{"compound": "TaLi2AsO6", "space_group": "R-3", "system": "on the lattice of Li2TaNbO6", "method": "r2SCANh", "computed energy gap [eV]": 3.24}